Calculated properties

Crystal  System  Functional  Remark  ²H QCC (C_Q) [MHz]  EFG tensor asymmetry
InGaZnO₄ in a low-density amorphous state at 4.75 g/cm³  H atom (of a hydroxyl; nearest O at 0.992 and 1.73 Å; its O has Zn at 1.90 Å (which has 4 O), In at 2.12 Å (5 O)) at interstitial H (charge -1; as a hydroxyl; nearest metals Zn at 2.5 Å, In at 2.7 Å, In at 2.7 Å, Ga at 2.9 Å and Ga at 3.6 Å)  r2SCAN  such values missed their lab check, which had only other elements; a learned potential made the glass; it may ionize in a larger cell; metals trap two of the electrons, and in HSE06 such forms are almost never as stable as charge +1  0.211  0.11